Computed values

Compound  Space group  System  Theory  Remark  Result
a-HfO2 on a-InGa3Zn2O8  -  O atom (bonded to 1 H at 0.96 Å, 1 Ga at 1.85 Å and 1 In at 2.34 Å; bonded to the added H; 3.4 Å into the amorphous InGa3Zn2O8 from the interface) at C on O's site with added H (charge +7; 2.9 Å into the amorphous InGa3Zn2O8 from the interface) in a stack  HSE06 ΔSCF  atoms' shifts narrowly missed their lab check; one small model of the interface; includes a wider rearrangement of the stack; an unsure alignment; atoms move off their sites  core-level O 1s binding-energy shift (relative to the mean line inside the amorphous InGa3Zn2O8 without the defect) 2.74 eV
clean α-Al2O3(0001) surface  -  band of the Al-N stretch of N bonded to Al and two C (mixed with the motion of the slab's own bonds; symmetric N-C stretch of CH3 bonded to N; one mode per cell) at the reacting site after the step SiMe2(NMe2)2 → SiMe2(NMe2)* + NMe2*, A_cell = 1.4 nm²  rev-vdW-DF2  not checked against measurements; other bonds also changed, which the equation doesn't show; the product may have lower forms; less sure, as it couples to atoms that were held  infrared intensity (per cell, field normal to the surface) 34 km/mol
amorphous indium-gallium oxide (1:2 In:Ga)  -  Ga atom (bonded to 6 O; 3.76 Å from the defect) at an O vacancy holding two H (charge 0; as two H on metals; the missing O was bonded to 2 In and 1 Ga; nearest metals Ga at 1.9 Å, Ga at 2.7 Å, In at 2.9 Å, Ga at 3.2 Å and In at 3.3 Å)  LAK on r2SCAN geometries  such values missed their lab check; a learned potential made the glass  quadrupole coupling C_Q of ⁷¹Ga 16.5 MHz
ruthenium aluminide  Pm-3m, cubic  substitutional Cd on the Al site (Cd(Al)), chemical-potential range limited by precipitation of the pure elements or by vacancies forming spontaneously, without other compounds as competing phases  DFT (r2SCAN)  not checked against measurements  solution energy (Ru-rich, Cd from bulk Cd) 1.71 eV; solution energy (Al-rich, Cd from bulk Cd) 3.13 eV
indium phosphide  -  substitutional Pd on the In site (Pd(In)), total spin moment of 3 μB in the 0 charge state and 2 μB in the -1 charge state  HISS  the spin is unsure; such values missed their lab check  relaxation energy (charge 0, from the geometry of charge -1) 0.18 eV; Huang Rhys factor (charge 0, from the geometry of charge -1) 12; effective phonon energy (charge 0, along the 0/-1 configuration coordinate) 14 meV; relaxation energy (charge -1, from the geometry of charge 0) 0.19 eV; Huang Rhys factor (charge -1, from the geometry of charge 0) 12; effective phonon energy (charge -1, along the 0/-1 configuration coordinate) 14 meV
perovskite SrTiO3 with 2 Sr replaced by Ba and 2 Ti by Hf in a supercell of 8 formula units  -  one SQS, stress-free, space group Cc  r2SCAN+rVV10  not checked against measurements  mean bond length of Hf 2.055 Å; shortest bond of Hf 2.020 Å; effective coordination number of Hf 6; largest displacement of Hf from its ideal site 0.03 Å; largest displacement of O from its ideal site 0.37 Å
cubic scandium oxide  -  substitutional Zr on the Sc site (Zr(Sc)), 6-fold O-coordinated Sc site, mean distance 2.12 Å, total magnetic moment 1 μB for q = 0 and 0 μB for q = -1  hybrid DFT (HSE06)  one charge is never the lowest (negative U)  transition level above valence band (0/-1) 5.19 eV; transition level below conduction band (0/-1) 0.52 eV
Si–N bond cleavage by aqueous HF2⁻ in the silicon nitride cluster model Si(NH2)2(OH)-NHSiH3  -  4 extra explicit H2O, [etchant] = 1 M, associative pathway  ωB97M-V/SMD//B3LYP-D4  this method missed its lab check  electronic energy of the third intermediate relative to the separated reactants (adduct) -76.9 kJ/mol; electronic energy of the fourth transition state relative to the separated reactants (Si-N breaks) -70.9 kJ/mol; electronic energy of the product complex relative to the separated reactants -83.3 kJ/mol
silicon carbide  P63mc, hexagonal  Ga_Si at an a-type edge threading dislocation, 4H polytype, b = 1/3⟨11-20⟩, line direction [0001], slip plane (1-100), lowest-energy core found, defect spacing 10.1 Å along the line  DFT (r2SCAN)  -  distance from Ga to its nearest atom (at the core, charge -1) 2.00 Å; Löwdin charge of Ga (at the core, charge -1) 0.44 e; distance of its best site from the core's centre (charge -1) 0.9 Å; excess Voronoi volume of its best site in the clean core (charge -1) 36.3 %
subsurface H_i in NiAl(100) (Al termination)  -  1.5 × 10¹⁴ H atoms/cm², most stable position in the 2.15–4.3 Å depth range  rev-vdW-DF2  -  height of H above the clean surface's top atoms -2.75 Å; distance from H to the nearest Ni 1.61 Å; Bader charge of H -0.62 e
Rh35Ta65 with an amorphous structure  -  static configuration from a melt quench  PBEsol + Kubo-Greenwood  the same calculation in r2SCAN missed its lab check on glasses; a learned potential made the glass  residual resistivity 134 μΩ cm
perovskite SrZrO3 with 1 W for Zr and 1 Sr vacancy in 8 formula units  -  lowest arrangement found, stress-free, space group P1, pseudocubic axes a ≤ b ≤ c  DFT (PBEsol)  the same calculation in PBEsol on the r2SCAN+rVV10 structure missed its lab check  optical permittivity along a 4.78; optical permittivity along b 4.76; optical permittivity along c 4.84
ordered Hf0.5Zr0.5O2  Pc, monoclinic  W-H pair (W(Hf)–H(i)), polar orthorhombic phase, Hf and Zr in alternate (001) planes, charge +1, spin 1, about C1 symmetry, nucleus: Hf with 7 O at 2.04 to 2.24 Å, 3.42 Å from the atom with the most spin  r2SCAN on HSE06 geometries  -  net spin on the atom (in its Voronoi cell) 0.005 electrons
hydroxylated α-cristobalite SiO2(101) (single silanols, 4.9 OH/nm²)  -  band of the wag of NH2 bonded to N (mixed with the antisymmetric Mo-Cl stretch of Cl bonded to Mo; skeletal bend at Mo bonded to three Cl, N and O; one mode per cell) at the reacting site after the step O-MoCl4* + N2H4 → O-MoCl3(NHNH2)* + HCl (earlier: MoCl5 binds at O-H and loses Cl as HCl), A_cell = 1.6 nm²  r2SCAN+rVV10  not checked against measurements; the product may have lower forms  infrared intensity (per cell, field normal to the surface) 26 km/mol
H interstitial in low-density amorphous InGaZnO4 (4.75 g/cm³)  -  sample #4, 168 atoms  HISS + transition-state theory with r2SCAN prefactors  a learned potential made the glass; the activation energy is too high, to judge by measurements  log10 of the defect's diffusivity in cm²/s (charge +1, at 100 °C) -17.0; log10 of the defect's diffusivity in cm²/s (charge +1, at 200 °C) -13.8; log10 of the defect's diffusivity in cm²/s (charge +1, at 300 °C) -11.8; log10 of the defect's diffusivity in cm²/s (charge +1, at 400 °C) -10.5
gaseous Ni(OH)(dmamp)  -  name: (1-dimethylamino-2-methyl-2-propoxo)(hydroxo)nickel  B2GP-PLYP-D3(BJ)//ωB97X-D3(BJ)  the singlet is spin-contaminated, so the true gap is probably about twice this  electronic energy of the singlet relative to the triplet 0.57 eV